B2GP-PLYP-D3(BJ)//ωB97X-D3(BJ) run on dissociative attachment of a free electron to RuCl₂Br₂ (gas phase, products RuClBr₂⁻ and Cl) (remark: not checked against measurements) finished: thermochemical threshold energy at 0 K = -0.91 eV
r²SCAN + defect scattering theory run on Pd₂Al₃ (space group P3̄m1), off-center Cl on Pd's site (remark: not checked against measurements) finished: residual resistivity in the dilute limit (averaged over directions) = 26.3 μΩ cm per at.%, residual resistivity in the dilute limit (along a) = 22.7 μΩ cm per at.%, residual resistivity in the dilute limit (along c) = 33.6 μΩ cm per at.%
ωB97M-V/SMD//B3LYP-D4 run on first transition state in the aqueous cleavage of the P-O bond of PH(O)(OCH2CH3)-OCH2CH3 by acid hydrolysis with H3O⁺, 3 further explicit waters, etchant at 1 mol/L, associative path; at this point: P-O forms finished: P-O Wiberg bond order (bond to the leaving group) = 0.86, intrinsic atomic orbital charge on the central P = 1.97 e, intrinsic atomic orbital charge on the leaving O = -0.69 e, P-O Wiberg bond order (forming bond) = 0.14
ωB97X-D3(BJ) run on the product complex of the gas-phase ligand exchange SiH3N(CH3)2 + Al(CH3)3 → SiH2(CH3)(N(CH3)2) + AlH(CH3)2, singlet finished: entropy at 298 K and 1 bar relative to the separated reactants = -203.9 J/(mol K), N-Al distance (additional bond between the two reactants) = 2.06 Å, N-Al Mayer bond order (additional bond between the two reactants) = 0.44, total Hirshfeld charge on the first reactant's atoms = 0.15 e
rev-vdW-DF2 on r²SCAN+rVV10 geometries run on a-SiCN:H with 21 at.% H (modeled as Si₄₆N₃₂C₂₆H₂₈), one Ar atom, energetically preferred site in one glass model, centered 2.08 Å from the nearest atom of the unperturbed network, closest approach Ar–H at 2.59 Å (remark: not checked against measurements; the glass is a bond-switching model; bonds of the glass change) finished: solution energy (from the free gas, negative if bound) = -0.30 eV
r²SCAN+rVV10 run on polar orthorhombic (Pca21) Hf0.5Zr0.5O2 with Ta on 3.12% of the cation sites and N on 1.56% of the anion sites, stress-free, one quasi-random Zr16Hf15TaO63N cell (remark: not checked against measurements) finished: mean optical permittivity = 4.99
PBE0-D3(BJ)//ωB97X-D3(BJ) run on the gas-phase dissociation RhMeF → RhMe + F (remark: not checked against measurements; a ground state's spin is unsure) finished: bond dissociation energy at 0 K = 3.72 eV
r²SCAN-D4/SMD//B3LYP-D4 with no outer waters run on [MoO₃(C₂O₄)]2- + C₂H₂O₄ = [MoO₂(C₂O₄)₂]2- + H₂O (aqueous), ligand, in any protonation state: oxalate (remark: not checked against measurements, and ωB97M-V/SMD's mean absolute error on binding constants is 8.1 log units) finished: log10 of the equilibrium constant at 25 °C = 9.3
PBE0-D3(BJ)/SMD//B3LYP-D4 with no outer waters run on the aqueous half-reaction [SbOF2(OH)3]²⁻ + 2 H⁺ + 2 e⁻ ⇌ [SbF2(OH)3]²⁻ + H2O (remark: the same calculation in ωB97M-V/SMD missed its lab check; the method's mean absolute error on like measurements is 0.38 V) finished: standard reduction potential vs SHE = 0.46 V
transition-state theory on r²SCAN-D4//PBE0-D3(BJ) run on gas-phase reaction SiH2Me2 + H2O → SiHMe2(OH) + H2 (remark: not checked against measurements; the barrier from the reactants' complex may be much higher) finished: log10 of the rate per molecule in s⁻¹ under 100 Pa of the co-reactant (200 °C) = -12.0, log10 of the rate per molecule in s⁻¹ under 100 Pa of the co-reactant (300 °C) = -9.4, log10 of the rate per molecule in s⁻¹ under 100 Pa of the co-reactant (400 °C) = -7.5
RPBE//r²SCAN+rVV10 run on clean a-HfO₂, etch step COF2(g) → COF (on 1 Hf and 1 O) + F (on 2 Hf) (COF2 breaking its C-F bond), 1.19 nm² supercell (remark: not checked against measurements; one patch of a glass that a learned potential made) finished: adsorption energy before reaction (negative if bound) = -0.08 eV, reaction energy (from the separated reactants to the product) = -1.87 eV
LDA on rescaled PBEsol geometries run on Al (301) (space group Fm3̄m), unreconstructed (100) vicinal (remark: not checked against measurements) finished: work function = 4.36 eV; vs experimental value: Al (Fm-3m): work function 4.1 eV (gate electrode metal)
r²SCAN+rVV10 run on MeNH2 adsorbed on amorphous Al2O3 with 7.2 OH per nm², molecular adsorption, coverage 0.90 nm⁻² (remark: one small patch, and a learned potential made the glass; the surface is metastable, as it has a lower form) finished: deformation energy of the surface = 0.46 eV, deformation energy of the adsorbate = 0.02 eV, interaction energy of the deformed adsorbate and surface = -1.92 eV, nonlocal dispersion term of the adsorption energy = -0.20 eV
rev-vdW-DF2 run on RhCl* + H* -> Rh* + HCl* on rhodium(211) (remark: this method missed its lab check; freeing the products takes more than this barrier; only an estimate, as no saddle converged; a reactant or product has no intact minimum) finished: activation barrier from the separately adsorbed reactants = 1.88 eV
DFT (PBEsol) run on YAu₂ (space group I4/mmm) (remark: not checked against measurements) finished: ballistic conductance per area (across the (001) plane) = 0.491 ×10¹⁵ S/m², ballistic conductance per area (across the (100) plane) = 0.459 ×10¹⁵ S/m², ballistic conductance per area (across the (110) plane) = 0.472 ×10¹⁵ S/m², ballistic conductance per area (across the (101) plane) = 0.473 ×10¹⁵ S/m², ballistic conductance per area (across the (111) plane) = 0.477 ×10¹⁵ S/m², ballistic conductance per area (mean over all planes) = 0.484 ×10¹⁵ S/m²
LAK on r²SCAN geometries run on In-Ga-Zn oxide (amorphous, 1:3:6 metal atomic ratio), Zn atom (bonded to 5 O at 2.02 to 2.31 Å), defect-free, melt-quenched sample 1 (remark: such values missed their lab check; a learned potential made the glass) finished: quadrupole coupling C_Q of ⁶⁷Zn = -17.1 MHz
rev-vdW-DF2 run on an adlayer of CH3O on Si-terminated tetragonal WSi2(112), 1.24 nm² cell finished: work function (0.8 per nm²) = 4.46 eV, mean Bader charge per adsorbate (0.8 per nm²) = -0.81 e, work function (2.4 per nm²) = 4.27 eV, mean Bader charge per adsorbate (2.4 per nm²) = -0.81 e, work function (4.8 per nm²) = 4.10 eV, mean Bader charge per adsorbate (4.8 per nm²) = -0.81 e
r2SCAN meta-GGA run on amorphous Ga₂O₃ (a-Ga₂O₃), Ga atom (bonded to 5 O; 2.91 Å from the defect) (the lower in coupling of 2 such) at an O vacancy holding two H (charge 0; as two H on metals; the missing O was bonded to 3 Ga; nearest metals Ga at 1.6 Å, Ga at 1.8 Å, Ga at 2.7 Å, Ga at 2.8 Å and Ga at 3.4 Å) (remark: such values missed their lab check; a learned potential made the glass) finished: quadrupole coupling C_Q of ⁷¹Ga = -12.6 MHz, field-gradient asymmetry η = 0.65
r²SCAN+rVV10//rev-vdW-DF2 run on HMe-amd adsorbed on Ni-terminated δ-Ni2Si(100) (axes b < a < c), HMe-amd: N,N'-dimethylacetamidine (remark: the same calculation in rev-vdW-DF2 missed its lab check on binding energies) finished: harmonic free energy of adsorption at 10 Pa (200 °C) = -0.76 eV, harmonic free energy of adsorption at 10 Pa (300 °C) = -0.47 eV, harmonic free energy of adsorption at 10 Pa (400 °C) = -0.18 eV
r2SCAN meta-GGA run on diffusion of the Al self-interstitial along the Σ9 (221)[1-10] symmetric tilt grain boundary in CsCl-type RuAl (remark: not checked against measurements) finished: migration barrier (along [11-4]) = 3.66 eV
scalar-relativistic r²SCAN run on In–La pair (neutral atoms, isolated), lowest-energy electronic state found finished: highest occupied orbital energy (0.35 Å apart) = -2.88 eV, highest occupied orbital energy (0.4 Å apart) = -5.00 eV, highest occupied orbital energy (0.45 Å apart) = -7.61 eV, highest occupied orbital energy (0.5 Å apart) = -7.63 eV, highest occupied orbital energy (0.6 Å apart) = -4.84 eV, highest occupied orbital energy (0.7 Å apart) = -4.60 eV
HSE06 hybrid DFT run on Zr₂PbC (space group P6₃/mmc), crystal structure from r2SCAN finished: ballistic conductance per area (across the (0001) plane) = 0.270 ×10¹⁵ S/m², ballistic conductance per area (across the (10-10) plane) = 0.620 ×10¹⁵ S/m², ballistic conductance per area (across the (11-20) plane) = 0.618 ×10¹⁵ S/m², ballistic conductance per area (across the (10-11) plane) = 0.615 ×10¹⁵ S/m²
DFT (PBEsol) run on Si(001)-2×1 with all other surface sites capped by H, band of the Si-H stretch of SiH bonded to Cl and two Si (one mode per cell) at the reacting site before the step Cl* + H* → HCl(g) (with one atom from each of two neighbouring top atoms that aren't dimerised (SiH-Cl and SiH-H); each site atom also has an outer H), 2.4 nm² surface cell (remark: not checked against measurements) finished: infrared intensity (per cell, field normal to the surface) = 0.1 km/mol
RPBE//rev-vdW-DF2 run on step in which adsorbed RhCl(CO)₂ and adsorbed AlI₂ react to give adsorbed Rh(CO)₂ and adsorbed AlClI₂ on Al/Rh-terminated RhAl(110) (remark: this method puts whole depositions too far uphill; a pose with a barely broken bond is lower) finished: reaction energy (each species adsorbed separately) = -0.73 eV
ωB97M-V//ωB97X-D3(BJ) run on gas-phase dissociation Mo(O)Me⁻ → MoO⁻ + CH3 (remark: not checked against measurements; a ground state's spin is unsure) finished: dissociation energy at 0 K = 2.78 eV
r²SCAN + T-matrix and Boltzmann transport run on AlN, As_N defect, orientation-averaged, defect charge +2, spin moment 2 μ_B, concentration 1·10²⁰ cm⁻³, neglecting scattering by free electrons and holes (remark: this method missed its lab check on dopants that give free carriers; the defect's scattering is probably a little low; leaves out scattering by the defect's spin or reorientation; rough, as its electronic state depends on the k-points) finished: lattice thermal conductivity at 300 K (with only the defect's force-constant change) = 89.9 W/(m K)
HSE06-D3(BJ)//r²SCAN+rVV10 run on amorphous Si3N4 with 4.3 NH2 and 4.3 NH per nm², reaction N-H* + MoOF4 → N-MoOF3* + HF at a full inhibitor layer of acetylacetone (enol) (bound by Hacac + NH2* → C5H7O2* + NH3; 3.4 per nm²), 1.16 nm² cell (remark: not checked against measurements; its edge-sharing tetrahedra may be unusually reactive; one patch of a glass that a learned potential made; the slab has a lower form) finished: reaction energy (from the separated reactants to the adsorbed products) = 0.38 eV, reaction energy (from the separated reactants to the separated products) = 0.68 eV
DFT (PBEsol) run on 8-formula-unit anatase TiO₂ supercell with 5 Ge substituted for Ti, one SQS supercell relaxed to zero stress, P2 symmetry, parent anatase axes, a ≤ b (remark: the same calculation in PBEsol on the r2SCAN+rVV10 structure missed its lab check) finished: optical permittivity along a = 4.92, optical permittivity along b = 4.92, optical permittivity along c = 5.01
ωB97M-V//ωB97X-D3(BJ) run on gas-phase dissociative electron attachment e⁻ + CH3C≡CH → C2H + CH3⁻, parent molecule: propyne (remark: not checked against measurements) finished: thermochemical threshold energy at 0 K = 5.53 eV
RPBE//rev-vdW-DF2 run on adsorbed BHOC(CH₃)(CHC(CH₃)(O)) on Ir(211) (remark: the same calculation in rev-vdW-DF2 missed its lab check) finished: formation energy (against BH3(g), H2O(g), CH4(g) and H2(g)) = 3.63 eV
binary-encounter-Bethe (BEB) theory on Hartree-Fock orbitals with an ωB97M-V threshold run on gaseous SCl2, name: sulfur dichloride (remark: not checked against measurements) finished: electron energy at the peak of the ionization cross section = 69 eV
r²SCAN+rVV10 run on tetragonal ZrO₂ in P42/nmc with Ge on 6.25% of cation sites, dopants filling adjacent cation planes in sequence, normal to b of the polar phase, no applied stress or strain, modeled with a Zr₃₀Ge₂O₆₄ cell finished: mean Bader charge of Ge = 2.49 e, mean Bader charge of Zr = 2.70 e, mean Bader charge of O = -1.34 e